First-principles data

PBEsol gives MgLaIrGe2 in I-4m2 a near-Fermi-level density of states (DOS, window half-width ≈ 0.2 eV) of 0.471 states/eV per atom, an arithmetic mean of the Voigt and Reuss shear moduli of 59.53 GPa, a Hill-averaged Young's modulus of 151.3 GPa, a c11 of 165.6 GPa, a c12 of 79.53 GPa and a c13 of 78.39 GPa. PBEsol predicts that the (010) surface of CrNiP in Pnma (5.2 Å film) (remark: not the ground state) has a near-Fermi-level density of states (DOS, window half-width ≈ 0.2 eV) of 0.742 states/eV per atom, a spin polarization around the Fermi energy of 20.70 % and a largest single-site spin moment (m_max) of 2.739 μB. HSE06 gives a (100) slab of SrIr2As2 (strontium iridium arsenide) in I4/mmm (8.1 Å thick film) a near-Fermi-level density of states (DOS, window half-width ≈ 0.2 eV) of 0.211 states/eV per atom. r2SCAN gives Cr2RhN (chromium rhodium nitride) in R3m a near-Fermi-level density of states (DOS, window half-width ≈ 0.2 eV) of 0.875 states/eV per atom and a ⟨vF⟩ of 2.720 10⁵ m/s. PBEsol gives a (100) slab of ScRhCuSi2 (scandium rhodium copper silicide) in I-4m2 (5.7 Å thick film) a near-Fermi-level density of states (DOS, window half-width ≈ 0.2 eV) of 0.821 states/eV per atom. r²SCAN+SOC predicts that intermetallic Pt2Ag3 in I4/mmm has a near-Fermi-level density of states (DOS, window half-width ≈ 0.2 eV) of 0.472 states/eV per atom. r2SCAN gives the (001) surface of Au2CuSn4 in C2/m (5.9 Å film) a near-Fermi-level density of states (DOS, window half-width ≈ 0.2 eV) of 0.381 states/eV per atom. optB88-vdW predicts that Ta2WSi2 (tantalum tungsten silicide) in P4/mbm has a near-Fermi-level density of states (DOS, window half-width ≈ 0.2 eV) of 0.521 states/eV per atom. PBEsol predicts that a (110) surface slab of intermetallic Co5Pt4 (~11 Å slab cut parallel to {100} of the cubic parent structure, with Cu occupying the outermost Co sites) has a near-Fermi-level density of states (DOS, window half-width ≈ 0.2 eV) of 1.003 states/eV per atom, a spin polarization around the Fermi energy of -54.84 % and a largest single-site spin moment (m_max) of 1.904 μB. HSE06 gives the (100) surface of NbZnGa in P4/nmm (9.2 Å film) a near-Fermi-level density of states (DOS, window half-width ≈ 0.2 eV) of 0.445 states/eV per atom. LDA predicts that a (110) slab of intermetallic Y2NiIn in P4/mmm (4.8 Å thick film) has a near-Fermi-level density of states (DOS, window half-width ≈ 0.2 eV) of 0.863 states/eV per atom. rev-vdW-DF2 gives a (001) slab of intermetallic V4Al5 in I4/mmm (7.1 Å thick film) a near-Fermi-level density of states (DOS, window half-width ≈ 0.2 eV) of 0.810 states/eV per atom.